First-principles data

According to HSE06, Ba2LaNbO6 (barium lanthanum niobium oxide) in No. 12 (+3% shear strain between [010] and [100]) has a mean nearest-neighbor separation of 2.172 Å, a d_min(Ba–first shell) of 2.695 Å and a longest Ba–X distance (X = first-shell neighbor) of 2.950 Å.